When BaMgAu<sub>2</sub> (No. 166) is calculated with hybrid DFT (HSE06), the calculated energy band gap is 0.00 eV.

We ran PBEsol+DMFT on the VCoAs(0 0 1) surface (No. 62) (6.8 Å film) and found that its calculated energy band gap is 0.00 eV.

We ran DFT-PBEsol on the neutral V<sub>Fe</sub> defect in TaFePt<sub>2</sub> (No. 139) (36-atom cell, from the pure elements) and found that its formation enthalpy is 1.11 eV.

We ran DFT-PBEsol on TiCo<sub>7</sub>Ni (No. 44) and found that its density is 8.921 g/cm^3, its average nearest-neighbor distance is 2.405 Å, its lattice parameter a is 3.491 Å, its b lattice parameter is 7.440 Å, its lattice parameter c is 7.441 Å and its mean Ni–neighbor distance (12 nearest neighbors) is 2.462 Å.

When Hg<sub>2</sub>Zn<sub>4</sub>S<sub>2</sub>Te<sub>3</sub>Se (No. 8) is calculated with DFT-PBEsol, the density is 6.310 g/cm^3, the average nearest-neighbor distance is 2.473 Å, the lattice parameter a is 21.89 Å, the b lattice parameter is 4.184 Å, the lattice parameter c is 7.236 Å and the ∠(a, c) of the conventional cell is 109.3 degrees.

When the Pb<sub>Co</sub> defect in Co<sub>2</sub>FeAl (No. 225) (1 in 16) is calculated with PBEsol+DMFT, the max. long-lived d moment (PM state) is 2.533 Bohr magnetons and the largest instantaneous d-electron local moment is 2.750 Bohr magnetons.

We ran hybrid DFT (HSE06) on the neutral Ga<sub>Hf</sub> defect in MgHf<sub>2</sub>Ga<sub>9</sub> (No. 123) (24-atom cell) and found that its electronic DOS in a window of about ±0.4 eV centered on the Fermi energy is 0.350 states/eV per atom.

When RhCu2In (I-4m2) is calculated with MACE-MPA-0 (machine-learned potential), the stiffness matrix element C44 is 62.17 GPa, the VRH Poisson's ratio is 0.355, the longitudinal wave velocity of the polycrystalline aggregate is 4.320 km s⁻¹, the polycrystalline transverse sound velocity is 2.047 km s⁻¹ and the Debye temperature Θ<sub>D</sub> from the average sound velocity is 279.3 K.

We ran AM05 on the Pt<sub>4</sub>Ni<sub>3</sub>Sn(1 0 0) surface (No. 139) (5.8 Å film) (remark: doubtful: it includes the strain energy of another functional's geometry) and found that its E<sub>surf</sub> is 2.21 J m⁻².

We ran HSE03 on Fe<sub>5</sub>Al<sub>8</sub> (No. 217) and found that its electronic DOS in a window of about ±0.4 eV centered on the Fermi energy is 0.328 states/eV per atom, its spin polarization near the Fermi level is -10.01 % and its largest atomic spin magnetic moment is 2.853 Bohr magnetons.

When the Si<sub>Sn</sub> defect in alpha-stannous oxide (No. 129) (1 in 16) is calculated with r²SCAN+rVV10, the lattice parameter a is 3.765 Å, the lattice parameter c is 4.708 Å, the average distance from the dopant site to its 4 nearest neighbors is 1.882 Å and the lattice volume change on a per-atom basis is -2.661 %.

We ran DFT-PBEsol on Mo<sub>2</sub>RuNi (No. 123) and found that its electronic DOS in a window of about ±0.4 eV centered on the Fermi energy is 0.692 states/eV per atom.